DFT results

| Compound | Symmetry | Case | Theory | Remark | Result |
|---|---|---|---|---|---|
| Nb4CrFeB4 | P4/m | - | PBEsol | doubtful | magnetocrystalline anisotropy (positive for an easy axis) 0.006 meV/atom; magnetocrystalline anisotropy per volume (positive for an easy axis) 0.082 MJ/m³ |
| NiAu(001) surface | P4/nmm, #129 | film 6.9 angstroms in thickness | PBEsol | doubtful | magnetocrystalline anisotropy (positive for an easy axis) 0.349 meV/atom; magnetocrystalline anisotropy per area of the film (positive for an easy axis) 2.815 mJ/m² |